rhombohedral Al₃ScO₆ (space group R3, #146); revPBE; calculated smallest direct gap: 5.355 eV
HfSn2GeO8 (space group Cm); revPBE; calculated smallest direct gap: 2.254 eV